{"formula": "bare ruthenium(0001) versus amorphous Al₂O₃, OH coverage 7.2 nm⁻²", "case": "initial uptake of trimethylaluminium after the inhibitor acetic acid (100 Pa; a full layer wherever it stays), precursor supplied at 10 Pa", "xc": "transition-state theory on r2SCAN+rVV10 (no better than guessing on published processes)", "remark": "this method missed its lab check on sticking probabilities; first steps on ideal surfaces, not a film's selectivity; one patch of a glass that a learned potential made; the slab has a lower form; this approach missed its lab check on selectivity; uptake on Al2O3 is rough; uptake on Ru(0001) may be too low", "log10[uptake rate on Ru(0001) / uptake rate on Al₂O₃] at 250 °C": -6.7, "log10[uptake rate on Ru(0001) / uptake rate on Al₂O₃] at 350 °C": -6.5}